DFT results

According to RPBE-D3//r2SCAN+rVV10, adsorbed N2 on amorphous SiO2 at an OH coverage of 4.1 groups per nm² (molecular adsorbate, areal density 0.69 nm⁻²) (remark: the same calculation in r2SCAN+rVV10 missed its lab check; one small patch, and a learned potential made the glass; the surface is metastable, as it has a lower form) has an Ead (negative values indicate attraction to the surface) of -0.23 eV.

According to ωB97M-V//r2SCAN+rVV10, OH on free-standing monolayer MoS2 with 1/16 of the top-layer S atoms removed (molecular adsorbate, areal density 0.72 nm⁻²) (remark: not checked against measurements) has an Ead (negative values indicate attraction to the surface) of -4.25 eV.

According to RPBE//rev-vdW-DF2, RuCl3 adsorbed on Ru(0001) (remark: the same calculation in rev-vdW-DF2 missed its lab check; some starts fell apart, so it may be short-lived) has an adsorption energy, with more negative values meaning stronger binding of -3.31 eV and a formation energy w.r.t. Ru(s) + HCl(g) + H2(g) of -1.11 eV.

At the rev-vdW-DF2//r2SCAN+rVV10 level, Ti(OiPr)4 adsorbed on a free sheet of graphene (molecular adsorbate, areal density 0.68 nm⁻²) (remark: not checked against measurements) shows an Ead (negative values indicate attraction to the surface) of -0.87 eV.